the CsCl-type RhAl(110) / about 10 Å of melt-quenched TiN / CsCl-type RhAl(110) junction, the lowest in energy of 3 small samples, listed from the bottom up, close-packed rows parallel
functional: r²SCAN
remark: a learned potential made the glass
⟨q_Bader⟩ of interlayer Ti: 1.75 e
⟨q_Bader⟩ of interlayer N: -1.67 e

hcp Ru(0001) / ~10 Å melt-quenched Ti2ON / hcp Ru(0001) junction, the lowest in energy of 3 small samples, listed from the bottom up, close-packed rows parallel
functional: r²SCAN
remark: a learned potential made the glass; the film is partly ordered
⟨q_Bader⟩ of interlayer Ti: 1.73 e
⟨q_Bader⟩ of interlayer O: -1.32 e
⟨q_Bader⟩ of interlayer N: -1.67 e